Calculated properties

compound & space group & case & functional & remark & result \\
\hline
trigonal TiSnPtS6 & P3m1, #156 & lattice fixed to that of NbSnPtS6 & r2SCAN+rVV10 & - & mean distance to the nearest neighbour 2.458 Å; mean distance from the Ti site to its 6 nearest neighbours 2.451 Å \\
trigonal B2PAs & P3m1, #156 & (0001) biaxial strain, ε∥ = +2.4%, ε⊥ = 0 & PBEsol & - & mean distance to the nearest neighbour 2.013 Å; shortest distance from B to its first shell of neighbours 1.976 Å; longest distance from B to its first shell of neighbours 2.100 Å \\
tetragonal Pb2SeS & P-4m2, #115 & lattice fixed to that of Hg2SeS & r2SCAN & - & mean distance to the nearest neighbour 2.597 Å; mean distance from the Pb site to its 4 nearest neighbours 2.628 Å \\
orthorhombic SRO & Pnma, #62 & strained +0.75% in shear between [100] and [010] & r2SCAN & - & mean distance to the nearest neighbour 2.085 Å; shortest distance from O to its first shell of neighbours 1.984 Å; longest distance from O to its first shell of neighbours 1.990 Å \\
Zr2PtNiSi4 & Cmc21 & +2.25% biaxial strain in the (001) plane, other dimensions held & r2SCAN & - & mean distance to the nearest neighbour 2.509 Å; shortest distance from Si to its first shell of neighbours 2.394 Å; longest distance from Si to its first shell of neighbours 3.094 Å \\
hexagonal Y3Pt2Ni3 & P-62m, #189 & lattice fixed to that of Y3Pt2Au3 & r2SCAN & - & mean distance to the nearest neighbour 2.789 Å; mean distance from the Ni site to its 12 nearest neighbours 3.142 Å \\
MgCd4STe4 & I-4m2 & on the lattice of MgHg4STe4 & PBEsol & - & mean distance to the nearest neighbour 2.740 Å; mean distance from the Cd site to its 4 nearest neighbours 2.758 Å \\
Ge2S3Se & - & 2D sheet & HSE06 & - & mean distance to the nearest neighbour 2.414 Å; height between the outermost atoms 3.122 Å; lattice constant a 3.454 Å; lattice constant b 11.93 Å; mean distance from the Ge site to its 6 nearest neighbours 2.431 Å \\
cubic yttrium monoselenide & Fm-3m, #225 & lattice fixed to that of YS & r2SCAN & - & mean distance to the nearest neighbour 2.762 Å; mean distance from the Se site to its 6 nearest neighbours 2.762 Å \\
trigonal La3LuSc2O9 & P3m1, #156 & (0001) biaxial strain, ε∥ = -3%, ε⊥ = 0 & HSE06 & - & mean distance to the nearest neighbour 2.221 Å; shortest distance from Sc to its first shell of neighbours 2.027 Å; longest distance from Sc to its first shell of neighbours 2.435 Å \\
rhombohedral VB3 & R-3m, #166 & +1.6% strain along the [1-100] axis, no transverse cell relaxation & r2SCAN & - & mean distance to the nearest neighbour 1.824 Å; shortest distance from B to its first shell of neighbours 1.704 Å; longest distance from B to its first shell of neighbours 2.144 Å \\
YLuC3N6 & R3 & on the lattice of LuScC3N6 & HSE06 & - & mean distance to the nearest neighbour 1.403 Å; mean distance from the Y site to its 6 nearest neighbours 2.304 Å \\
orthorhombic manganese tetraboride & Immm, #71 & strained +3% in shear between [001] and [100] & r2SCAN & - & mean distance to the nearest neighbour 1.773 Å; shortest distance from B to its first shell of neighbours 1.704 Å; longest distance from B to its first shell of neighbours 2.207 Å \\
Zr3Hf2S7Se3 & P3m1 & on the lattice of Zr3Pt2S7Se3 & r2SCAN+D3(BJ) & - & mean distance to the nearest neighbour 2.569 Å; mean distance from the Hf site to its 6 nearest neighbours 2.558 Å \\
tetragonal Hf2Mn & I4/mmm, #139 & lattice fixed to that of Ta2Mn & r2SCAN & - & mean distance to the nearest neighbour 2.621 Å; mean distance from the Hf site to its 14 nearest neighbours 2.924 Å \\
orthorhombic Zn3HgSe2Te2 & Amm2, #38 & lattice fixed to that of Cd3HgSe2Te2 & HSE06 & - & mean distance to the nearest neighbour 2.695 Å; mean distance from the Zn site to its 4 nearest neighbours 2.728 Å \\
orthorhombic Sr3VN3 & Cmcm, #63 & lattice fixed to that of Sr3NbN3 & HSE06 & - & mean distance to the nearest neighbour 2.177 Å; mean distance from the V site to its 3 nearest neighbours 1.820 Å \\
rhombohedral CsCuF6 & R-3, #148 & (10-10) biaxial strain, ε∥ = +1.5%, ε⊥ = 0 & HSE06 & - & mean distance to the nearest neighbour 1.933 Å; shortest distance from F to its first shell of neighbours 1.752 Å; longest distance from F to its first shell of neighbours 1.753 Å \\
rhombohedral CsLaSeTe & R3m, #160 & lattice fixed to that of CsLaSTe & HSE06 & - & mean distance to the nearest neighbour 3.215 Å; mean distance from the Se site to its 3 nearest neighbours 3.019 Å \\
monoclinic Al4SiO8 & C2/m, #12 & (001) biaxial strain, ε∥ = -3.6%, ε⊥ = 0 & HSE06 & - & mean distance to the nearest neighbour 1.736 Å; shortest distance from Si to its first shell of neighbours 1.707 Å; longest distance from Si to its first shell of neighbours 1.809 Å \\
orthorhombic V2NiRu7Si6 & Fmm2, #42 & (001) biaxial strain, ε∥ = -2.25%, ε⊥ = 0 & r2SCAN & - & mean distance to the nearest neighbour 2.404 Å; shortest distance from V to its first shell of neighbours 2.453 Å; longest distance from V to its first shell of neighbours 3.007 Å \\
orthorhombic TiSiGe & Fdd2, #43 & +3% strain along the [100] axis, no transverse cell relaxation & r2SCAN & - & mean distance to the nearest neighbour 2.597 Å; shortest distance from Si to its first shell of neighbours 2.595 Å; longest distance from Si to its first shell of neighbours 2.902 Å \\
rhombohedral ZnInAsS & R3m, #160 & lattice fixed to that of CdInAsS & PBEsol & - & mean distance to the nearest neighbour 2.544 Å; mean distance from the Zn site to its 4 nearest neighbours 2.548 Å \\
hexagonal EuPd5 & P6/mmm, #191 & lattice fixed to that of EuNi5 & PBEsol & - & mean distance to the nearest neighbour 2.469 Å; mean distance from the Pd site to its first shell of neighbours 2.412 Å \\
rhombohedral Ta6Pd7 & R-3m, #166 & lattice fixed to that of Ta6Ni7 & r2SCAN & - & mean distance to the nearest neighbour 2.513 Å; mean distance from the Pd site to its first shell of neighbours 2.620 Å \\
cubic Cr2AgS4 & Fd-3m, #227 & up-up-down-down antiferromagnetic order & PBEsol & - & mean distance to the nearest neighbour 2.367 Å \\
monoclinic C8H8BrNO2 & P21, #4 & strained +4.5% in shear between [100] and [010] & r2SCAN+D3(BJ) & - & mean distance to the nearest neighbour 1.185 Å; shortest distance from O to its first shell of neighbours 1.227 Å; longest distance from O to its first shell of neighbours 1.438 Å \\
Fe5Sn & P-3m1 & -4.5% biaxial strain in the (0001) plane, other dimensions held & PBEsol & - & mean distance to the nearest neighbour 2.381 Å; shortest distance from Fe to its first shell of neighbours 2.347 Å; longest distance from Fe to its first shell of neighbours 2.838 Å \\
YPdGeSi & Cmcm & +1.5% biaxial strain in the (010) plane, other dimensions held & r2SCAN & - & mean distance to the nearest neighbour 2.634 Å; shortest distance from Si to its first shell of neighbours 2.428 Å; longest distance from Si to its first shell of neighbours 2.441 Å \\
monoclinic VAu4 & C2/m, #12 & strained +3.6% in shear between [010] and [100] & r2SCAN & - & mean distance to the nearest neighbour 2.797 Å; shortest distance from Au to its first shell of neighbours 2.797 Å; longest distance from Au to its first shell of neighbours 3.021 Å \\
trigonal tellurium & P3121, #152 & strained +3.6% in shear between [11-20] and [1-100] & HSE06 & doubtful: the cell may not be fully relaxed & mean distance to the nearest neighbour 2.792 Å; shortest distance from Te to its first shell of neighbours 2.790 Å; longest distance from Te to its first shell of neighbours 2.801 Å \\
orthorhombic CAuClSe & Cmcm, #63 & (010) biaxial strain, ε∥ = -1.5%, ε⊥ = 0 & HSE06+D3 & - & mean distance to the nearest neighbour 1.856 Å; shortest distance from Au to its first shell of neighbours 1.883 Å; longest distance from Au to its first shell of neighbours 1.883 Å \\